{"formula": "HZO", "sg": "No. 7", "case": "pair made of hafnium-site lanthanum and hafnium-site gallium, polar orthorhombic phase, Hf and Zr in alternate (001) planes, charge -2, atom: O with 2 Zr at 2.02 to 2.21 Å and 1 Hf at 2.06 Å, 2.9 Å from the defect", "xc": "r²SCAN ΔSCF", "remark": "such values missed their lab check", "oxygen 1s core-electron binding energy minus its value at the same site in the defect-free lattice [eV]": -1.09, "O 1s binding energy minus its site-averaged value in the defect-free lattice [eV]": -0.86, "initial-state contribution to the O 1s core-level shift relative to the same site in the perfect crystal [eV]": -1.02, "final-state term of the O 1s CLS (referenced to the equivalent site in the defect-free bulk) [eV]": -0.07}
{"formula": "alpha-aluminum oxide", "sg": "No. 167", "case": "pair made of aluminum-site zinc and oxygen-site carbon, charge +1, atom: O with 1 C at 1.57 Å, 2 Al at 1.84 to 1.94 Å and 1 Zn at 2.23 Å, 1.6 Å from the defect", "xc": "HSE06 ΔSCF on r²SCAN geometries", "remark": "such values missed their lab check", "ΔBE(O 1s) vs. defect-free bulk [eV]": 1.38}
{"formula": "hydroxylated hexagonal La2O3(0001) (10.0 OH/nm²)", "case": "surface O atom (bonded to H and 3 La; donating an H bond to S; 0.7 Å below the adsorbate-free surface's top heavy atom) beside reacted H2S (split into SH (on La) and H (on O)), coverage 0.83 per nm²", "xc": "HSE06 ΔSCF on r²SCAN+rVV10 geometries", "remark": "its lab check passed, but had no case like this; one of several forms of this termination; the surface is metastable, as it has a lower form; the substrate's O line converged slowly; other products may be lower; a little less sure, as it converged slowly", "O 1s chemical shift referenced to the substrate's own O 1s line [eV]": 2.08}
{"formula": "simulation model 2 of a non-crystalline SiO2 layer over non-crystalline InGaZnO4", "case": "O atom (bonded to 2 Ga at 1.83 to 1.85 Å and 1 Zn at 2.11 Å; 2.6 Å from the defect's centre; 3.2 Å into the amorphous InGaZnO4 from the interface) at an O vacancy with 2 N in place of 2 O beside it (charge +6; 4.0 Å into the amorphous InGaZnO4 from the interface) in a stack", "xc": "PBEsol ΔSCF on HSE06 geometries", "remark": "atoms' shifts narrowly missed their lab check; one small model of the interface; includes a wider rearrangement of the stack; an unsure alignment; atoms move off their sites; the defect has rebonded away from its first site; a final state kept from drawing electrons into an empty level", "XPS binding-energy shift of O 1s from the same atom's defect-free value [eV]": 1.73, "O 1s core-level shift in the initial-state approximation, with respect to the same atom in the absence of the defect [eV]": 1.72, "core-hole screening contribution to the O 1s shift with respect to the same atom in the absence of the defect [eV]": 0.01}
{"formula": "α-cristobalite SiO2 (101) with a trimethylsiloxy grafting density of 2.4 nm⁻² and a surface OH density of 2.4 nm⁻²", "case": "O atom (in a molecule with no bond to the surface; bonded to H and C; donating an H bond to O) of intact adsorbed tBuCOOH, coverage 0.61 per nm²", "xc": "r²SCAN ΔSCF on r²SCAN+rVV10 geometries", "remark": "not checked against measurements; one of several forms of this termination; at best metastable, as a reacted form is lower", "core-level O 1s binding-energy shift (relative to O bonded to H and C in gaseous tBuCOOH) [eV]": -1.36, "initial-state part of the O 1s shift (relative to O bonded to H and C in gaseous tBuCOOH) [eV]": -0.23, "final-state (screening) part of the O 1s shift (relative to O bonded to H and C in gaseous tBuCOOH) [eV]": -1.13}
{"formula": "amorphous In-Ga oxide (In:Ga = 2:1)", "case": "O atom (neighbours Ga at 1.92 Å (which has 6 O), In at 2.19 Å (5 O), In at 2.22 Å (6 O), In at 2.27 Å (6 O); 3.49 Å from the defect) at an O vacancy holding one H (charge +1; as H on metal; the missing O was bonded to 2 In and 2 Ga; nearest metals In at 1.9 Å, Ga at 2.0 Å, In at 2.1 Å, Ga at 2.9 Å and Ga at 3.6 Å)", "xc": "LAK ΔSCF on r²SCAN geometries", "remark": "not checked against measurements; a learned potential made the glass; includes a lasting rearrangement of the glass; without the cell's charged background, about 0.2 eV higher per unit of positive charge", "XPS chemical shift ΔE_b of the O 1s level relative to its mean in the defect-free film [eV]": -0.45}
{"formula": "amorphous InGaZnO4", "case": "hydroxyl's O at interstitial H (charge +1)", "xc": "r²SCAN ΔSCF", "remark": "a learned potential made the glass; without the cell's charged background, about 0.2 eV higher per unit of positive charge; some sites aren't minima in HSE06; some sites include a lasting rearrangement of the glass", "mean shift in O 1s core-electron binding energy (ΔCEBE) across 66 sites, measured from the oxygen average in the defect-free film [eV]": 1.40, "O 1s core-level shift (CLS) from the mean O 1s BE of the defect-free film, minimum across 66 sites [eV]": 0.44, "highest of 66 site-resolved oxygen 1s binding-energy shifts, with the oxygen mean in the defect-free film taken as zero [eV]": 2.35, "mean O 1s core-level binding-energy shift over the 4 sites bonded to 2 In (relative to the O mean in the defect-free film) [eV]": 0.68}
{"formula": "non-crystalline In–Ga–Zn oxide with [In]:[Ga]:[Zn] = 1:2:1", "case": "O atom (neighbours Ga at 1.91 Å (which has 5 O), Ga at 1.97 Å (5 O), Ga at 1.97 Å (6 O); 2.43 Å from the defect) at interstitial H (charge -1; as H on metal; nearest metals Zn at 1.6 Å, Ga at 1.8 Å, Ga at 2.6 Å, Ga at 3.2 Å and In at 3.2 Å)", "xc": "r²SCAN ΔSCF", "remark": "not checked against measurements; a learned potential made the glass; usually not the lowest form at this charge; includes a lasting rearrangement of the glass; without the cell's charged background, about 0.2 eV higher per unit of positive charge", "XPS chemical shift ΔE_b of the O 1s level relative to its mean in the defect-free film [eV]": -0.49}
{"formula": "amorphous In-Zn mixed oxide with a molar In-to-Zn ratio of 1:5", "case": "hydroxyl's O at an O vacancy holding two H (charge +2)", "xc": "HSE06 ΔSCF on r²SCAN geometries", "remark": "a learned potential made the glass; without the cell's charged background, about 0.2 eV higher per unit of positive charge; some sites include a lasting rearrangement of the glass", "mean shift in O 1s core-electron binding energy (ΔCEBE) across 6 sites, measured from the oxygen average in the defect-free film [eV]": 1.60, "O 1s core-level shift (CLS) from the mean O 1s BE of the defect-free film, minimum across 6 sites [eV]": 0.89, "highest of 6 site-resolved oxygen 1s binding-energy shifts, with the oxygen mean in the defect-free film taken as zero [eV]": 2.15}
{"formula": "m-hafnia", "case": "pair made of hafnium-site zirconium and hafnium-site silicon, charge 0, atom: O with 1 Si at 1.70 Å, 1 Zr at 2.37 Å and 2 Hf at 2.43 to 2.77 Å, 1.7 Å from the defect", "xc": "HSE06 ΔSCF on r²SCAN geometries", "remark": "such values missed their lab check", "oxygen 1s core-electron binding energy minus its value at the same site in the defect-free lattice [eV]": 0.28, "O 1s binding energy minus its site-averaged value in the defect-free lattice [eV]": 0.54}
{"formula": "SiO2 film on (1-100)-oriented 4H-SiC", "case": "O atom (bonded to 1 C at 1.46 Å and 1 Si at 1.66 Å with an angle of 108°; 6.2 Å from the defect's centre; 1.0 Å into the amorphous SiO2 from the interface) at interstitial H (charge +1; 1.3 Å into the amorphous SiO2 from the interface) in a stack", "xc": "r²SCAN ΔSCF on HSE06 geometries", "remark": "atoms' shifts narrowly missed their lab check; one small model of the interface", "XPS binding-energy shift of O 1s from the same atom's defect-free value [eV]": 0.30}
{"formula": "amorphous In-Zn mixed oxide with a molar In-to-Zn ratio of 5:1", "case": "O atom (neighbours In at 2.11 Å (which has 5 O), In at 2.23 Å (5 O), In at 2.30 Å (6 O), In at 2.31 Å (6 O); 2.41 Å from the defect) at interstitial H (charge -1; as H on metal; nearest metals In at 1.9 Å, In at 2.0 Å, In at 2.8 Å, Zn at 3.0 Å and In at 3.2 Å)", "xc": "LAK ΔSCF on r²SCAN geometries", "remark": "not checked against measurements; a learned potential made the glass; usually not the lowest form at this charge; includes a lasting rearrangement of the glass; without the cell's charged background, about 0.2 eV higher per unit of positive charge", "XPS chemical shift ΔE_b of the O 1s level relative to its mean in the defect-free film [eV]": -0.28}
{"formula": "monoclinic zirconium dioxide", "case": "pair made of a hydrogen interstitial and zirconium-site tantalum, charge 0, atom: O with 1 Ta at 1.96 Å and 2 Zr at 2.11 to 2.22 Å, 2.0 Å from the defect", "xc": "r²SCAN ΔSCF", "remark": "such values missed their lab check", "oxygen 1s core-electron binding energy minus its value at the same site in the defect-free lattice [eV]": 0.34, "O 1s binding energy minus its site-averaged value in the defect-free lattice [eV]": 0.11, "initial-state contribution to the O 1s core-level shift relative to the same site in the perfect crystal [eV]": 0.40, "final-state term of the O 1s CLS (referenced to the equivalent site in the defect-free bulk) [eV]": -0.06}
{"formula": "amorphous Ga-Zn mixed oxide with a molar Ga-to-Zn ratio of 1:1", "case": "O atom (of a hydroxyl; neighbours Zn at 1.96 Å (which has 3 O), Zn at 2.13 Å (4 O), Zn at 2.25 Å (4 O); H at 0.984 Å; 0.98 Å from the defect) at an O vacancy holding two H (charge +2; as one H on metal and a hydroxyl; the missing O was bonded to 1 Ga and 2 Zn; nearest metals Ga at 1.7 Å, Zn at 2.1 Å, Zn at 2.1 Å, Zn at 2.9 Å and Zn at 3.8 Å)", "xc": "LAK ΔSCF on r²SCAN geometries", "remark": "a learned potential made the glass; without the cell's charged background, about 0.2 eV higher per unit of positive charge", "XPS chemical shift ΔE_b of the O 1s level relative to its mean in the defect-free film [eV]": 1.77}
{"formula": "non-crystalline In–Ga–Zn oxide with [In]:[Ga]:[Zn] = 1:4:1", "case": "O atom (neighbours Ga at 1.88 Å (which has 3 O), Zn at 1.92 Å (4 O), In at 2.09 Å (5 O); 2.92 Å from the defect) at an O vacancy (charge 0; the missing O was bonded to 3 Ga and 1 Zn; nearest metals Ga at 1.4 Å, Ga at 1.8 Å, Ga at 2.4 Å, Zn at 2.5 Å and Ga at 3.7 Å)", "xc": "LAK ΔSCF on r²SCAN geometries", "remark": "not checked against measurements; a learned potential made the glass", "XPS chemical shift ΔE_b of the O 1s level relative to its mean in the defect-free film [eV]": -0.52}